Cd6MgHg5S6Te6 (P31m) was studied in PBEsol, where its formation energy per atom equals -0.35 eV/atom.
The (10-10) surface of HfNbAlC (P-3m1) (11.1 Å film) was studied in PBE, where its electronic density of states near the Fermi level (within about 0.2 eV) equals 0.587 states/eV per atom.